IGZO (space group P2/m), tungsten incorporated on the indium sublattice (W(In)), cations ordered, In site, first shell of 6 O with mean distance 2.19 Å, m_tot = 0 μB at q = +3 and 1 μB at q = +2
functional: HSE06
total mass-weighted distortion ΔQ (+3/+2): 7.93 amu^½ Å
largest single-atom relaxation between charge states +3 and +2: 0.53 Å

monoclinic hafnia, sodium incorporated on the hafnium sublattice (Na(Hf)), net magnetization 2 μB (q = +1), 1 μB (q = 0)
functional: HISS
remark: the same atoms are lower as another defect
total mass-weighted distortion ΔQ (+1/0): 4.99 amu^½ Å
largest single-atom relaxation between charge states +1 and 0: 0.60 Å

diamond cubic Si (space group Fd-3m), interstitial Ca, net spin 0 μB at charge +2 and 1 μB at charge +1
functional: r2SCAN
remark: depends on the cell's size
total mass-weighted distortion ΔQ (+2/+1): 0.37 amu^½ Å
largest single-atom relaxation between charge states +2 and +1: 0.02 Å

zinc-blende Si₀.₅Ge₀.₅, interstitial carbon atom (Cᵢ), ordered compound, not a random alloy, M_tot(q = +1) = 1 μB, M_tot(q = 0) = 0 μB
functional: HSE06
total mass-weighted distortion ΔQ (+1/0): 1.16 amu^½ Å
largest single-atom relaxation between charge states +1 and 0: 0.05 Å

wurtzite GaN (space group P63mc), vacancy of N next to interstitial H, net spin 1 μB at charge +1 and 0 μB at charge 0
functional: HSE06
remark: one charge is never the lowest (negative U)
total mass-weighted distortion ΔQ (+1/0): 3.24 amu^½ Å
largest single-atom relaxation between charge states +1 and 0: 0.45 Å

2H-aluminum nitride, germanium incorporated on the nitrogen sublattice (Ge(N)), net magnetization 3 μB (q = +2), 2 μB (q = +1)
functional: HSE06
total mass-weighted distortion ΔQ (+2/+1): 1.73 amu^½ Å
largest single-atom relaxation between charge states +2 and +1: 0.14 Å

4H-SiC (space group P63mc), Ga on Si's site, on the hexagonal site of Si, net spin 1 μB at charge 0 and 0 μB at charge -1
functional: DD-r2SCAN
total mass-weighted distortion ΔQ (0/-1): 0.81 amu^½ Å
largest single-atom relaxation between charge states 0 and -1: 0.07 Å

an As dangling bond (backed by one As, one Ga and one In) near the interface of Al2O3 on As-terminated In0.5Ga0.5As(001), 1.3 Å into the In0.5Ga0.5As from interface 2, the lower As-terminated (001) face of In0.5Ga0.5As against Al2O3
functional: HSE06
remark: one site in one model; one charge is only metastable; the defect moves or rebonds away from this site; this method failed its lab check on Si and SiC; includes rebonding
mass-weighted distortion ΔQ (+1/-1): 16.4 amu^½ Å

quartz (silica) (space group P3₂21), scandium incorporated on the silicon sublattice (Sc(Si)), net magnetization 1 μB (q = 0), 0 μB (q = -1)
functional: r2SCAN
total mass-weighted distortion ΔQ (0/-1): 1.36 amu^½ Å
largest single-atom relaxation between charge states 0 and -1: 0.09 Å

alpha-aluminum oxide, interstitial gold atom (Auᵢ), net magnetization 0 μB (q = +5), 1 μB (q = +4)
functional: HSE06
remark: the same atoms are lower as another defect; one charge is never the lowest (negative U); an unsure charge correction
total mass-weighted distortion ΔQ (+5/+4): 1.57 amu^½ Å
largest single-atom relaxation between charge states +5 and +4: 0.18 Å

cubic boron arsenide (space group F4̄3m), cobalt incorporated on the boron sublattice (Co(B)), net magnetization 2 μB (q = 0), 3 μB (q = -1)
functional: DD-r2SCAN
total mass-weighted distortion ΔQ (0/-1): 1.16 amu^½ Å
largest single-atom relaxation between charge states 0 and -1: 0.05 Å

monoclinic zirconium dioxide, rhenium incorporated on the zirconium sublattice (Re(Zr)), net magnetization 0 μB (q = +3), 1 μB (q = +2)
functional: DD-r2SCAN
total mass-weighted distortion ΔQ (+3/+2): 1.71 amu^½ Å
largest single-atom relaxation between charge states +3 and +2: 0.14 Å

ordered Hf₀.₅Zr₀.₅O₂ (space group Pc), copper incorporated on the hafnium sublattice (Cu(Hf)), net magnetization 2 μB (q = -1), 1 μB (q = -2)
functional: DD-r2SCAN
total mass-weighted distortion ΔQ (-1/-2): 1.96 amu^½ Å
largest single-atom relaxation between charge states -1 and -2: 0.23 Å

β-silicon nitride, nitrogen on the silicon site (N(Si)), net magnetization 0 μB (q = +1), 1 μB (q = 0)
functional: DD-r2SCAN
total mass-weighted distortion ΔQ (+1/0): 3.26 amu^½ Å
largest single-atom relaxation between charge states +1 and 0: 0.43 Å

an O vacancy near the interface of SiO2 on Si3N4, 5.1 Å into the amorphous SiO2 from interface 1, at a site bonded to 2 Si
functional: HSE06
remark: one site in one model; a metastable level; includes a wider rearrangement of the stack; not converged with the cell's size; this method missed its lab check; includes rebonding
mass-weighted distortion ΔQ (+2/+1): 7.0 amu^½ Å

cubic diamond (carbon), substitutional copper atom (Cu(C)), net magnetization 3 μB (q = 0), 2 μB (q = -1)
functional: r2SCAN
total mass-weighted distortion ΔQ (0/-1): 0.84 amu^½ Å
largest single-atom relaxation between charge states 0 and -1: 0.08 Å

near-interface oxygen vacancy in a-SiO₂/a-InGaZnO₄, structural model 2, distance to interface 1 = 0.4 Å, in a-SiO₂, nearest neighbors 2 × In, 1 × Si
functional: HSE06
remark: one site in one model; includes a wider rearrangement of the stack; this method missed its lab check; includes rebonding
mass-weighted distortion ΔQ (+2/0): 15.4 amu^½ Å

N vacancy near the interface of SiO₂ deposited on the polar faces of GaN, in GaN, 1.3 Å from interface 1 (GaN (0001), Ga face, against SiO₂), 4 Ga neighbours
functional: HSE06
remark: one site in one model; the defect moves or rebonds away from this site; includes a wider rearrangement of the stack; not converged with the cell's size; this method missed its lab check; includes rebonding
mass-weighted distortion ΔQ (+3/+1): 16.8 amu^½ Å